{"formula": "monoclinic HfO2", "case": "vacancy–fluorine defect pair (VO–FO), O sites: CN = 4 to Hf, d_avg = 2.20 Å, and CN = 3 to Hf, d_avg = 2.08 Å, M = 0 μB (q = +1), 1 μB (q = 0)", "xc": "HISS", "generalised configuration coordinate offset ΔQ between the +1 and 0 charge states [amu^½ Å]": 2.47, "maximum displacement of any atom between the q = +1 and q = 0 geometries [Å]": 0.13}